CHNH<sub>2</sub>_ad → CNH<sub>2</sub>_ad + H_ad on δ-Ni<sub>2</sub>Si (100) (Ni-terminated, axes b < a < c) / RPBE//rev-vdW-DF2 (remark: not checked against measurements) / ΔE of reaction with adsorbates at infinite separation 0.47 eV
zinc-blende InP (F-43m), Na on In's site, charge -2, no free-carrier scattering / r²SCAN + T-matrix and Boltzmann transport (remark: this method missed its lab check on dopants that give free carriers; the defect's scattering is probably a little low) / critical defect concentration for a 10% drop in κ<sub>L</sub> at 300 K 1.3e+18 cm^-3 / critical defect concentration for a 50% drop in κ<sub>L</sub> at 300 K 2.2e+19 cm^-3
clean NiAl(110) slab, surface Al atom (bonded to 6 Ni and 4 Al, and to Cl of the adsorbate; level with the adsorbate-free surface's top heavy atom) beside reacted SiMeCl3 (split into CH3Cl2Si (on Ni) and Cl (on Al and Ni)), adsorbed at a surface density of 1.08 × 10¹⁴ per cm² / RPBE ΔSCF on r²SCAN+rVV10 geometries (remark: its lab check passed, but had no case like this; other products may be lower) / E<sub>B</sub>(Al 2p3/2) − E<sub>B</sub>(substrate Al 2p3/2) 0.48 eV
D022 Ga<sub>3</sub>Nb, r²SCAN geometry / r²SCAN + SOC / (ρ₀λ)_a, constant mean free path 62.6 ×10⁻¹⁶ Ω m² / resistivity–mean free path product for transport along c, constant-λ approximation 51.2 ×10⁻¹⁶ Ω m² / ratio λ/⟨σ⟩ of mean free path to direction-averaged conductivity (constant λ) 58.3 ×10⁻¹⁶ Ω m²
Si–Cl pair (neutral atoms, isolated), lowest state identified, atoms colliding head-on, vs. initial relative kinetic energy / scalar-relativistic Hartree-Fock (remark: not checked against measurements) / internuclear separation at closest approach for E = 1 eV 1.600 Å / internuclear separation at closest approach for E = 3 eV 1.533 Å / internuclear separation at closest approach for E = 10 eV 1.389 Å / internuclear separation at closest approach for E = 30 eV 1.194 Å / internuclear separation at closest approach for E = 100 eV 0.911 Å / internuclear separation at closest approach for E = 300 eV 0.639 Å
reaction 53/16 Mo3Si(s) + SiH3N(CH3)2(g) → 19/16 Mo5Si3(s) + 1/4 Si3N4(s) + 2 Mo2C(s) + 9/2 H2(g) / RPBE//rev-vdW-DF2 (remark: not checked against measurements) / electronic energy of reaction -0.62 eV / Gibbs free energy change at 200 °C for gaseous reactants and products each at 1 bar -3.06 eV / Gibbs free energy change at 300 °C for gaseous reactants and products each at 1 bar -3.41 eV / Gibbs free energy change at 400 °C for gaseous reactants and products each at 1 bar -3.78 eV
gas-phase dissociative electron attachment e⁻ + GeMe2(NH2) → GeMe(NH2) + CH3⁻ / PBE0-D3(BJ)//ωB97X-D3(BJ) (remark: not checked against measurements) / 0 K thermochemical limit for the reaction 1.62 eV
single Rh adatom on clean MgO(100) / transition-state theory on PBEsol with r²SCAN+rVV10's prefactor (remark: the same calculation in r2SCAN+rVV10 missed its lab check on barriers; only a scale, as the barrier is under 3 kT) / rate constant k<sub>hop</sub>(250 °C) per path, easiest direction 4.7e+10 s⁻¹ / rate constant k<sub>hop</sub>(400 °C) per path, easiest direction 8.8e+10 s⁻¹
TiN (100), bare, reaction Ru(EtCp)2 → C14H17Ru* + H* (by C-H scission, on the surface's metal atoms; Ru(EtCp)2 = bis(ethylcyclopentadienyl)ruthenium) at a full inhibitor layer of trimethoxy(phenyl)silane (bound by SiPh(OMe)3 → SiC8H11O2* + CH3O*; 1.1 per nm²), less one molecule per cell,, 1.78 nm² periodic slab model / optB88-vdW//r²SCAN+rVV10 (remark: not checked against measurements; other bonds change too) / energy of the adsorbed products relative to the separated reactants -0.39 eV
a free-standing (110) film of 4 cation layers cut from rutile (P42/mnm) TiO2, 2×1 cell, with 1 NH3 taken up on each face per 38 Å² cell / PBEsol on r²SCAN+rVV10 geometries (remark: not checked against measurements) / surface energy γ (mean of both faces, relative to the crystal and free NH3 at 0 K) 0.10 J m⁻² / integral adsorption energy per NH<sub>3</sub>, starting from the uncovered film (negative for exothermic uptake) -1.018 eV
MoO2Cl2 adsorbed on bare Ti(0001), coverage 0.84 per nm², intact / rev-vdW-DF2 (remark: the same calculation in r2SCAN+rVV10 missed its lab check; the program warned about an electronic state; partly dissociated, with a bond stretched by over 18%) / binding energy to the surface (negative if bound) -9.36 eV
CH<sub>3</sub>C_ad → CH<sub>3</sub>_ad + C<sub>ad</sub> step on the Al-terminated γ-TiAl(110) slab / RPBE//rev-vdW-DF2 (remark: not checked against measurements) / ΔE of reaction with adsorbates at infinite separation 0.26 eV
baddeleyite-type HfO<sub>2</sub>, Ti<sub>Hf</sub>-C<sub>O</sub> pair, ground-state structure at each charge state q / r2SCAN (remark: not checked against measurements) / relaxation volume ΔV<sub>rel</sub> of the +2 charge state, Fermi energy at the valence band edge -2.8 Å^3 / relaxation volume for q = +2, E<sub>F</sub> at the CBM -1.1 Å^3 / formation energy shift per percent of tensile biaxial (001) strain, q = +2, at E<sub>F</sub> = E<sub>V</sub> 48 meV/% / slope of defect formation energy vs. tensile strain, uniaxial stress along [100], charge +2, Fermi level at the valence band edge 6 meV/%
C in place of one Si atom 0.4 Å below the Sc-terminated ScSi(010) surface, axes c < a < b / RPBE on rescaled rev-vdW-DF2 geometries (remark: the same calculation in rev-vdW-DF2 missed its lab check on pure metals; reference state: run without spin, though it may be magnetic) / segregation energy ΔE<sub>seg</sub> referenced to a like site 5.4 Å beneath the surface (negative values favour this site) -0.01 eV
V<sub>2</sub>H (I4<sub>1</sub>/amd), r²SCAN geometry / HSE06 + Boltzmann transport with a constant mean free path (remark: the same calculation in r2SCAN missed its lab check) / initial slope dρ_H/dB of the ordinary Hall resistivity for B ∥ a at 295 K (negative if electron-like) 0.729 ×10⁻¹⁰ m³/C / ordinary weak-field Hall coefficient at 295 K with the field along the c axis (negative for electron-like carriers) 2.14 ×10⁻¹⁰ m³/C / ordinary ⟨R<sub>H</sub>⟩ (295 K, B → 0, orientation average) 1.20 ×10⁻¹⁰ m³/C
the gas-phase dissociation WO(OMe) → WO + OCH3 / PBE0-D3(BJ)//ωB97X-D3(BJ) (remark: not checked against measurements; a ground state's spin is unsure) / dissociation energy at 0 K 4.50 eV